Computed values

With OFR2, we obtain for Sr4As2ClBr [Imma] (remark: doubtful: it includes the strain energy of another functional's geometry) an energy measured from that of the P2/m ordering with an unlike-pair fraction of 46% of 37.87 meV atom⁻¹.